DFT results

At the GGA-PBE level, a 2D sheet of NbBiCl (space group P3m1) (3 monolayers) (remark: doubtful) shows an E_vac − E_F of 3.75 eV. According to GGA-PBE, a 2D sheet of TiSSe (remark: doubtful) has an E_vac − E_F of 5.40 eV. At the GGA-PBEsol level, the (010) surface of PdNiSi2 (space group P21/m) (10.2 Å film) shows an E_vac − E_F of 4.84 eV. At the r²SCAN level, the ordered NiGe0.5Si0.5(010) surface (space group P21/m) (5.1 Å thick) shows an E_vac − E_F of 4.67 eV.